First-principles data

[r2SCAN] BaTa2O3(PO4)2 [R-3m, #166]: conduction-band effective mass = 0.98 m_0
[r2SCAN] Sr2PtCu [Amm2, #38]: width of the photon-energy range with hyperbolic dispersion = 0.00 eV, absorptive part ε2 of the interband dielectric function averaged from 800 to 2500 nm = 15
[r2SCAN+rVV10] Ra2SbI [R-3m, #166]: energy spacing of the two uppermost valence bands = 0.00 eV
[r2SCAN+rVV10] C7H14O2Cl2 [P1]: energy spacing of the two uppermost valence bands = 0.09 eV
[r2SCAN] BaAu2Ge2 [I4/mmm, #139]: Im ε_inter at ħω = 3 eV = 9.8, Im ε_inter at ħω = 5 eV = 5.7
[r2SCAN+U] Na3TiV3O8 [C2/m, #12]: valence band effective density of states Nv at 300 K = 9.2e+19 cm⁻³, energy offset ΔE to the next same-spin valence band = 0.17 eV, splitting between the highest spin-up and highest spin-down valence states = 0.13 eV
[r2SCAN] TiTaIrPt [I-4m2, #119]: formation enthalpy = -0.80 eV per atom
[r2SCAN] Np2AsSe [P4/mmm, #123]: computed energy gap including spin-orbit interaction = 0.00 eV